First-principles data

formula	system	method	remark	outward kinetic energy left to the HfBrO(OH) once it has escaped (estimated after a recoil of 22.12 eV) [eV]	outward kinetic energy left to the HfBrO(OH) once it has escaped (estimated after a recoil of 24.59 eV) [eV]	outward kinetic energy left to the HfBrO(OH) once it has escaped (estimated after a recoil of 35.02 eV) [eV]
monoclinic HfO2(-111), OH-terminated with 2.3 terminal and 2.3 bridging groups per nm², where Br substitutes for OH at 0.8 per nm²	recoil ejection of Hf from the surface, Hf given momentum along the outward surface normal, 6 Hf-O and 1 Hf-Br bonds to the rest of the surface, Δz = 2.12 Å below the highest atom, 1.31 nm² cell, 0 K	r2SCAN molecular dynamics	not checked against measurements	1.02	4.02	11.27